First-principles data

Crystal & System & Functional & Remark & Result \\
\hline
amorphous HfO$_{2}$ with 6.7 OH per nm², carrying the product of O-H* + MoO$_{2}$Br$_{2}$ → O-MoO$_{2}$Br* + HBr & reaction MoO2Br* + H2 → MoHO2* + HBr, in-plane cell area 1.19 nm², pressure of the gas 10 Pa & transition-state theory on optB88-vdW//r2SCAN+rVV10 & not checked against measurements; one patch of a glass that a learned potential made & log10 of the net rate per site in s⁻¹ at 150 °C, ignoring competing reactions -11.7; log10 of the net rate per site in s⁻¹ at 250 °C, ignoring competing reactions -8.6; log10 of the net rate per site in s⁻¹ at 350 °C, ignoring competing reactions -6.7; log10 of the net rate per site in s⁻¹ at 450 °C, ignoring competing reactions -5.4 \\
W(110) (clean surface) & reaction CH3S* + H2O → MeSH + OH* at a full inhibitor layer of methanethiol (bound by MeSH → CH3S* + ½ H2; 8.1 per nm²), in-plane cell area 1.48 nm², pressure of the gas 10 Pa & transition-state theory on r2SCAN+rVV10 & this method missed its lab check on layers' densities and losses; a higher saddle may lie on the way; other bonds change too; the loss may only thin the layer & log10 of the net rate per site in s⁻¹ at 150 °C, ignoring competing reactions -12.9; log10 of the net rate per site in s⁻¹ at 250 °C, ignoring competing reactions -10.4; log10 of the net rate per site in s⁻¹ at 350 °C, ignoring competing reactions -8.6; log10 of the net rate per site in s⁻¹ at 450 °C, ignoring competing reactions -7.3 \\
Ru(0001) (clean surface) & reaction HfCl4 → HfCl3* + Cl* at a full inhibitor layer of trimethoxy(propyl)silane (bound by Si(nPr)(OMe)3 → SiC6H15O3* + ½ H2; 1.9 per nm²), in-plane cell area 1.57 nm², pressure of the gas 10 Pa & transition-state theory on optB88-vdW//r2SCAN+rVV10 & not checked against measurements; from a constrained structure, not a true saddle; the inhibitors move aside, over an unknown barrier; the top may be a constrained point on the way into the layer; with estimated vibrations & log10 of the net rate per site in s⁻¹ at 250 °C, ignoring competing reactions -0.1; log10 of the net rate per site in s⁻¹ at 350 °C, ignoring competing reactions -0.5 \\
native oxide of molybdenum, modeled as amorphous MoO$_{3}$ with 4.1 OH per nm² & reaction [C2H3O2]* + MoO2Cl2 → Cl* + [C2H3O2]MoO2Cl* at a full inhibitor layer of acetic acid (bound by AcOH + OH* → C2H3O2* + H2O; 4.1 per nm²), in-plane cell area 1.46 nm², pressure of the gas 10 Pa & transition-state theory on r2SCAN+rVV10 & not checked against measurements; a structure isn't fully relaxed; from a constrained structure, not a true saddle; one patch of a glass that a learned potential made; the product can fall back, so it assumes a further step that takes 1 s; the reference layer relaxed to a lower form; with estimated vibrations & log10 of the net rate per site in s⁻¹ at 250 °C, ignoring competing reactions -5.7; log10 of the net rate per site in s⁻¹ at 400 °C, ignoring competing reactions -7.6; log10 of the net rate per site in s⁻¹ at 550 °C, ignoring competing reactions -8.8 \\
disordered RuO2 layer on Ru(0001), with 3.8 OH per nm² (a model of ruthenium's native oxide) & reaction Ru(EtCp)2 → C14H17Ru* + H* (by C-H scission; Ru(EtCp)2 = bis(ethylcyclopentadienyl)ruthenium) at a full inhibitor layer of acetic acid (bound by AcOH + OH* → C2H3O2* + H2O; 3.8 per nm²), 1.57 nm² cell, gas at 10 Pa & transition-state theory on rev-vdW-DF2//r2SCAN+rVV10 & not checked against measurements; an unconfirmed saddle; its electronic state is in doubt; one patch of a glass that a learned potential made; the product can fall back, so it assumes a further step that takes 1 s; with estimated vibrations & log10 of the net rate per site in s⁻¹ at 150 °C, ignoring competing reactions -17.4; log10 of the net rate per site in s⁻¹ at 250 °C, ignoring competing reactions -16.9; log10 of the net rate per site in s⁻¹ at 350 °C, ignoring competing reactions -16.5 \\
hydroxylated m-ZrO$_{2}$($\bar{1}$11) with 4.5 × 10¹⁴ bridging OH/cm² & reaction O-H* + HfCp2Cl2 → O-Hf(C5H5)Cl2* + CpH (HfCp2Cl2 = dichlorobis(cyclopentadienyl)hafnium), in-plane cell area 1.33 nm², pressure of the gas 10 Pa & transition-state theory on ωB97M-V//r2SCAN+rVV10 & r2SCAN+rVV10 missed its lab check on sticking probabilities; a higher saddle may lie on the way; a lower path may exist; includes a rearrangement of the surface; other bonds change too & log10 of the net rate per site in s⁻¹ at 150 °C, ignoring competing reactions -1.4; log10 of the net rate per site in s⁻¹ at 250 °C, ignoring competing reactions 1.5; log10 of the net rate per site in s⁻¹ at 350 °C, ignoring competing reactions 2.6; log10 of the net rate per site in s⁻¹ at 450 °C, ignoring competing reactions 2.3 \\
a-SiO$_{2}$ slab with 4.1 surface OH per nm² & reaction [C8H18O3P]* + Ru(tmm)(CO)3 → [C8H18O3P]Ru(tmm)(CO)2* + CO (Ru(tmm)(CO)3 = tricarbonyl(trimethylenemethane)ruthenium) at a full inhibitor layer of octylphosphonic acid (bound by OctPO3H2 + OH* → PC8H18O3* + H2O; 4.1 per nm²), in-plane cell area 1.45 nm², pressure of the gas 10 Pa & transition-state theory on r2SCAN+rVV10 & not checked against measurements; from a constrained structure, not a true saddle; one patch of a glass that a learned potential made; the final products' energy is unknown; the slab has a lower form; with estimated vibrations & log10 of the net rate per site in s⁻¹ at 150 °C, ignoring competing reactions -47.7; log10 of the net rate per site in s⁻¹ at 250 °C, ignoring competing reactions -38.9; log10 of the net rate per site in s⁻¹ at 350 °C, ignoring competing reactions -32.9 \\
clean NiSi(010) facet (space group No. 62 in the Pnma setting, shortest lattice vector b) & reaction [C4H9S]* + Ru(tmm)(CO)3 → [C4H9S]Ru(tmm)(CO)2* + CO (Ru(tmm)(CO)3 = tricarbonyl(trimethylenemethane)ruthenium) at a full inhibitor layer of butanethiol (bound by BuSH → C4H9S* + H*; 4.4 per nm²), less one molecule per cell,, in-plane cell area 1.13 nm², pressure of the gas 10 Pa & transition-state theory on r2SCAN+rVV10 & not checked against measurements; a spectator ligand has slipped on or left its metal; from a constrained structure, not a true saddle; other bonds change too; the product can fall back, so it assumes a further step that takes 1 s; the products lie above the transition state; the reference layer relaxed to a lower form; the slab has a lower form; with estimated vibrations & log10 of the net rate per site in s⁻¹ at 150 °C, ignoring competing reactions -28.8; log10 of the net rate per site in s⁻¹ at 250 °C, ignoring competing reactions -24.9; log10 of the net rate per site in s⁻¹ at 350 °C, ignoring competing reactions -22.3 \\
AlN(0001), with NH2 on three in four of the top Al atoms and NH3 on the rest, carrying the product of N-H* + Ru(cymene)(chd) → N-Ru(cymene)(chd·H)* & reaction Ru(cymene)(chd·H)* + H2 → Ru(chd·H)(H2)* + cymene (with the co-reactant's H-H bond parted), 1.00 nm² cell, gas at 10 Pa & transition-state theory on rev-vdW-DF2//r2SCAN+rVV10 & not checked against measurements; a lower path may exist; crowded by its periodic images; the ligand could probably leave far faster unaided; the polar slab has an unscreened field; the precursor's own reaction is doubtful; the reference surface relaxed to a lower form & log10 of the net rate per site in s⁻¹ at 150 °C, ignoring competing reactions 3.0; log10 of the net rate per site in s⁻¹ at 250 °C, ignoring competing reactions 3.4; log10 of the net rate per site in s⁻¹ at 350 °C, ignoring competing reactions 3.6; log10 of the net rate per site in s⁻¹ at 450 °C, ignoring competing reactions 3.9 \\
a-Al$_{2}$O$_{3}$ slab with 7.2 surface OH per nm² & reaction MoF6 → MoF5* + F* at a full inhibitor layer of butylphosphonic acid (bound by BuPO3H2 + OH* → PC4H10O3* + H2O; 5.4 per nm²), in-plane cell area 1.11 nm², pressure of the gas 10 Pa & transition-state theory on HSE06-D3(BJ)//r2SCAN+rVV10 & not checked against measurements; from a constrained structure, not a true saddle; one patch of a glass that a learned potential made; the final products' energy is unknown; the reference layer relaxed to a lower form; the slab has a lower form; with estimated vibrations & log10 of the net rate per site in s⁻¹ at 250 °C, ignoring competing reactions -55.7; log10 of the net rate per site in s⁻¹ at 400 °C, ignoring competing reactions -43.6; log10 of the net rate per site in s⁻¹ at 550 °C, ignoring competing reactions -35.9 \\
bare TiN(100) & reaction Ru(cymene)(chd) → Ru(cymene)* + chd* (Ru(cymene)(chd) = (1,3-cyclohexadiene)(p-cymene)ruthenium) at a full inhibitor layer of acetylacetone (enol) (bound by Hacac → C5H7O2* + ½ H2; 3.4 per nm²), 1.78 nm² cell, gas at 10 Pa & transition-state theory on r2SCAN+rVV10 & not checked against measurements; a surface atom is drawn up, over an unknown barrier; from a constrained structure, not a true saddle; its electronic state is in doubt; the final products' energy is unknown; with estimated vibrations & log10 of the net rate per site in s⁻¹ at 150 °C, ignoring competing reactions -78.2; log10 of the net rate per site in s⁻¹ at 250 °C, ignoring competing reactions -63.7; log10 of the net rate per site in s⁻¹ at 350 °C, ignoring competing reactions -53.9 \\
amorphous Si$_{3}$N$_{4}$ surface with 4.3 NH$_{2}$ nm⁻² and 4.3 NH nm⁻² & reaction N-H* + Ru(EtCp)2 → N-Ru(EtCp)* + EtCpH (Ru(EtCp)2 = bis(ethylcyclopentadienyl)ruthenium) at a full inhibitor layer of 1,2-ethanedithiol (bound by ethanedithiol + NH2* → C2H5S2* + NH3; 3.4 per nm²), less one molecule per cell,, in-plane cell area 1.16 nm², pressure of the gas 10 Pa & transition-state theory on ωB97M-V//r2SCAN+rVV10 & not checked against measurements; a lower path may exist; an unconfirmed saddle; its edge-sharing tetrahedra may be unusually reactive; one patch of a glass that a learned potential made; the reference layer relaxed to a lower form; the separated products may be too high; the slab has a lower form; with estimated vibrations & log10 of the net rate per site in s⁻¹ at 150 °C, ignoring competing reactions -28.0; log10 of the net rate per site in s⁻¹ at 250 °C, ignoring competing reactions -22.9; log10 of the net rate per site in s⁻¹ at 350 °C, ignoring competing reactions -19.4 \\
amorphous WO$_{3}$ with an OH density of 4.1 nm⁻², as a model of native W oxide & reaction Mo(NMe2)4 → Mo(NMe2)3* + NMe2* (Mo(NMe2)4 = tetrakis(dimethylamido)molybdenum), in-plane cell area 1.46 nm², pressure of the gas 10 Pa & transition-state theory on rev-vdW-DF2//r2SCAN+rVV10 & this method missed its lab check on sticking probabilities; from a constrained structure, not a true saddle; its electronic state is in doubt; one patch of a glass that a learned potential made; the product can fall back, so it assumes a further step that takes 1 s; with estimated vibrations & log10 of the net rate per site in s⁻¹ at 150 °C, ignoring competing reactions 2.8; log10 of the net rate per site in s⁻¹ at 250 °C, ignoring competing reactions 1.3; log10 of the net rate per site in s⁻¹ at 350 °C, ignoring competing reactions -1.4; log10 of the net rate per site in s⁻¹ at 450 °C, ignoring competing reactions -3.4 \\
Si(110) surface with each topmost Si atom capped by one hydrogen atom & reaction Si-H* + Ge2H6 → Si-GeH3* + GeH4, in-plane cell area 1.25 nm², pressure of the gas 10 Pa & transition-state theory on r2SCAN+rVV10 & this method missed its lab check on sticking probabilities; a lower path may exist; an upper limit; with estimated vibrations & log10 of the net rate per site in s⁻¹ at 150 °C, ignoring competing reactions -25.9; log10 of the net rate per site in s⁻¹ at 250 °C, ignoring competing reactions -20.8; log10 of the net rate per site in s⁻¹ at 350 °C, ignoring competing reactions -17.3; log10 of the net rate per site in s⁻¹ at 450 °C, ignoring competing reactions -14.8 \\
wurtzite CoO(0001) with 5.7 bridging OH per nm² (a model of cobalt's native oxide) & reaction O-[C6H11]* + Hf(NMe2)4 → O-Hf(NMe2)3* + [C6H11]NMe2* (Hf(NMe2)4 = tetrakis(dimethylamido)hafnium) at a full inhibitor layer of 3-hexyne (bound by hexyne + H* → C6H11*; 2.8 per nm²), 1.40 nm² cell, gas at 10 Pa & transition-state theory on r2SCAN+rVV10 & not checked against measurements; from a constrained structure, not a true saddle; other bonds change too; the final products' energy is unknown; with estimated vibrations & log10 of the net rate per site in s⁻¹ at 150 °C, ignoring competing reactions -43.7; log10 of the net rate per site in s⁻¹ at 250 °C, ignoring competing reactions -36.4; log10 of the net rate per site in s⁻¹ at 350 °C, ignoring competing reactions -31.4 \\
clean C54-TiSi$_{2}$(001) & reaction C4H9S* + H2 → BuSH + H* at a full inhibitor layer of butanethiol (bound by BuSH → C4H9S* + H*; 5.1 per nm²), in-plane cell area 1.57 nm², pressure of the gas 10 Pa & transition-state theory on rev-vdW-DF2//r2SCAN+rVV10 & r2SCAN+rVV10 missed its lab check on layers' densities and losses; a higher saddle may lie on the way; the loss may only thin the layer; the slab has a lower form & log10 of the net rate per site in s⁻¹ at 150 °C, ignoring competing reactions -13.5; log10 of the net rate per site in s⁻¹ at 250 °C, ignoring competing reactions -9.3; log10 of the net rate per site in s⁻¹ at 350 °C, ignoring competing reactions -6.5; log10 of the net rate per site in s⁻¹ at 450 °C, ignoring competing reactions -4.5 \\